Computed values

Compound; Space group; System; Functional; Remark; Result
Ag5HCl4; I4/mmm; on the lattice of Na5HCl4; DFT-PBEsol; -; "⟨dNN⟩ 2.388 Å; average nearest-neighbor distance at the 6-coordinate Ag site 2.762 Å"
La2GeBr2; P-3m1; -; r2SCAN+D3(BJ); -; "G_VRH 18.74 GPa; E_Hill 45.75 GPa; second-order elastic constant C11 71.03 GPa; second-order elastic constant C12 24.59 GPa; second-order elastic constant C13 15.65 GPa"
ordered CuAl0.5In0.5O2; R-3m; -; hybrid DFT (HSE06); -; ΔEf -1.6 eV/atom
Ba3SrPd4Te4; C2; +1.5% biaxial strain in the (010) plane; DFT (r2SCAN); -; "lattice constant a 6.631 Å; unit-cell edge length b 16.14 Å; c lattice constant 6.632 Å; density 6.719 g/cc; ⟨dNN⟩ 2.978 Å; shortest Te nearest-neighbour distance 2.688 Å"
Pb5Ge3O8; Cm; -; MACE-MPA-0 (machine-learned potential); without LO-TO splitting; ω_max(Γ) 518 cm^-1
HgTl2PbBr4; C2/m; -1.5% equibiaxial strain in (100); SevenNet-l3i5 (machine-learned potential); doubtful: it relaxed to a cell whose proportions differ from the given one's by over 8%; cell volume per atom 38 Å³ per atom
InAl4BAs6; Cm; -; DFT-PBEsol; doubtful: the gap is so narrow that the bands may be inverted; directionally averaged hole effective mass (harmonic mean) 0.148 m_e
InBiSb2S3Te3; Cm; Cm ordering, 67% unlike pairs; r2SCAN+D3(BJ); -; calculated band gap 0.6 eV
CaIn2; P63/mmc; +1.5% equibiaxial strain in (11-20); DFT-PBEsol; -; cell volume per atom 27 Å³ per atom
Rh5Al3; Cmmm; -; hybrid DFT (HSE06); -; density of states within about 0.2 eV of the Fermi energy 0.277 states/eV per atom
RbPbRhF6; F-43m; P = 2 GPa; DFT (LDA); -; CBM effective mass 0.84 m_e
Mo2IrCo; P4/mmm; -; r2SCAN+SOC; -; density of states within about 0.2 eV of the Fermi energy 0.536 states/eV per atom